DFT results

non-crystalline SiO<sub>2</sub> with free OH at an areal density of 1.4 nm⁻², etch step (*O)2Si(OH)2 + H2O(g) → (*O)Si(OH)3 + *OH (H2O breaking the Si-O back bond; once the site has reacted with 1 H2O), four-coordinate Si site, Si-O = 1.61/1.62/1.63/1.63 Å in the initial state, 1.63 Å bond dissociates, 1.45 nm² periodic cell by rev-vdW-DF2//r²SCAN+rVV10 (remark: not checked against measurements; one patch of a glass that a learned potential made; one site of one small amorphous model; the surface is metastable, as it has a lower form) => energy of adsorption before reaction (negative = favourable) -0.63 eV, product energy minus the sum of the isolated reactant energies -0.22 eV, energy of reaction from isolated reactants to product at the most favorable site sampled -0.46 eV